Simulation summary

m-HfO2, point defect Bi_{Hf}, M_tot = 1 μ_B at q = 0, M_tot = 0 μ_B at q = -1
functional: HISS
remark: one charge is never the lowest (negative U); such values missed their lab check
ΔE_rel at q = 0, initial geometry q = -1: 1.00 eV
Huang–Rhys factor S for relaxation in charge state 0 from the geometry of charge state -1: 17
effective phonon energy at charge 0, 0/-1 configuration coordinate: 53 meV
ΔE_rel at q = -1, initial geometry q = 0: 1.09 eV
Huang–Rhys factor S for relaxation in charge state -1 from the geometry of charge state 0: 19
effective phonon energy at charge -1, 0/-1 configuration coordinate: 53 meV

α-quartz SiO2 in P3_221, point defect K_{i}, M_tot = 0 μ_B at q = +1, M_tot = 1 μ_B at q = 0
functional: HSE06
remark: one charge is never the lowest (negative U); from an extrapolated curve; such values missed their lab check
ΔE_rel at q = 0, initial geometry q = +1: 3.16 eV

Al1 N1, Va_{Al}–Y_{Al} pair, total magnetization (μB): 1 for q = -2, 0 for q = -3, metastable minimum for q = -2
functional: HSE06
remark: such values missed their lab check
ΔE_rel at q = -2, initial geometry q = -3: 0.69 eV
Huang–Rhys factor S for relaxation in charge state -2 from the geometry of charge state -3: 17
effective phonon energy at charge -2, -2/-3 configuration coordinate: 33 meV
ΔE_rel at q = -3, initial geometry q = -2: 0.90 eV
Huang–Rhys factor S for relaxation in charge state -3 from the geometry of charge state -2: 19
effective phonon energy at charge -3, -2/-3 configuration coordinate: 41 meV

Si, C_{i}–Ga_{Si} pair, total magnetization (μB): 0 for q = +1, 1 for q = 0, metastable minimum for q = 0
functional: HISS
remark: it has rearranged away from the named sites; from an extrapolated curve; such values missed their lab check
ΔE_rel at q = 0, initial geometry q = +1: 0.42 eV

zinc-blende Si0.5Ge0.5 in F-43m, point defect Zn_{i}, ordered compound, not a random alloy, M_tot(q = +1) = 1 μB, M_tot(q = 0) = 0 μB
functional: HISS
remark: such values missed their lab check
ΔE_rel at q = +1, initial geometry q = 0: 0.02 eV
Huang–Rhys factor S for relaxation in charge state +1 from the geometry of charge state 0: 0.60
effective phonon energy at charge +1, +1/0 configuration coordinate: 28 meV
ΔE_rel at q = 0, initial geometry q = +1: 0.02 eV
Huang–Rhys factor S for relaxation in charge state 0 from the geometry of charge state +1: 0.58
effective phonon energy at charge 0, +1/0 configuration coordinate: 27 meV

4H-SiC, point defect O_{i}, total magnetization (μB): 1 for q = -1, 0 for q = -2, metastable minimum for q = -1
functional: HSE06
remark: one charge is never the lowest (negative U); such values missed their lab check
ΔE_rel at q = -1, initial geometry q = -2: 0.51 eV
Huang–Rhys factor S for relaxation in charge state -1 from the geometry of charge state -2: 9.5
effective phonon energy at charge -1, -1/-2 configuration coordinate: 48 meV
ΔE_rel at q = -2, initial geometry q = -1: 0.99 eV
Huang–Rhys factor S for relaxation in charge state -2 from the geometry of charge state -1: 15
effective phonon energy at charge -2, -1/-2 configuration coordinate: 61 meV

2H-MoS2 in P6_3/mmc, point defect Va_{Mo}, M_tot = 0 μ_B at q = 0, M_tot = 1 μ_B at q = -1
functional: r2SCAN
remark: the spin is unsure; may be a broken-symmetry spin state; such values missed their lab check
ΔE_rel at q = 0, initial geometry q = -1: 0.01 eV
Huang–Rhys factor S for relaxation in charge state 0 from the geometry of charge state -1: 0.44
effective phonon energy at charge 0, 0/-1 configuration coordinate: 24 meV
ΔE_rel at q = -1, initial geometry q = 0: 0.01 eV
Huang–Rhys factor S for relaxation in charge state -1 from the geometry of charge state 0: 0.44
effective phonon energy at charge -1, 0/-1 configuration coordinate: 25 meV

Ga1 In1 O4 Zn1 in P2/m, point defect S_{O}, with an ordered cation distribution, O site with local environment 2 Ga + 2 Zn, mean neighbour distance 2.03 Å, net spin moment 0 μB when the charge is +2 and 1 μB when it is +1, in a metastable geometry when it is +2
functional: HISS
remark: one charge is never the lowest (negative U); a lower electronic state was found; such values missed their lab check
ΔE_rel at q = +2, initial geometry q = +1: 2.33 eV

corundum (Al2O3), point defect P_{Al}, M_tot = 0 μ_B at q = +2, M_tot = 1 μ_B at q = +1
functional: HISS
remark: one charge is never the lowest (negative U); from an extrapolated curve; such values missed their lab check
ΔE_rel at q = +1, initial geometry q = +2: 3.39 eV
Huang–Rhys factor S for relaxation in charge state +1 from the geometry of charge state +2: 73

Ga1 N1, H_{i}–Ge_{Ga} pair, total magnetization (μB): 0 for q = +2, 1 for q = +1, metastable minimum for q = +2
functional: r2SCAN
remark: one charge is never the lowest (negative U); the pair isn't bound at some charges; from an extrapolated curve; such values missed their lab check
ΔE_rel at q = +1, initial geometry q = +2: 1.53 eV
Huang–Rhys factor S for relaxation in charge state +1 from the geometry of charge state +2: 51

β-Si3N4 in P6_3/m, point defect Hf_{Si}, M_tot = 0 μ_B at q = 0, M_tot = 1 μ_B at q = -1
functional: HISS
remark: such values missed their lab check
ΔE_rel at q = 0, initial geometry q = -1: 1.15 eV
Huang–Rhys factor S for relaxation in charge state 0 from the geometry of charge state -1: 27
effective phonon energy at charge 0, 0/-1 configuration coordinate: 36 meV
ΔE_rel at q = -1, initial geometry q = 0: 0.90 eV
Huang–Rhys factor S for relaxation in charge state -1 from the geometry of charge state 0: 22
effective phonon energy at charge -1, 0/-1 configuration coordinate: 34 meV

Ge, point defect Se_{Ge}, M_tot = 1 μ_B at q = +1, M_tot = 0 μ_B at q = 0
functional: HSE06
remark: such values missed their lab check
ΔE_rel at q = +1, initial geometry q = 0: 0.01 eV
Huang–Rhys factor S for relaxation in charge state +1 from the geometry of charge state 0: 0.57
effective phonon energy at charge +1, +1/0 configuration coordinate: 21 meV
ΔE_rel at q = 0, initial geometry q = +1: 0.01 eV
Huang–Rhys factor S for relaxation in charge state 0 from the geometry of charge state +1: 0.54
effective phonon energy at charge 0, +1/0 configuration coordinate: 20 meV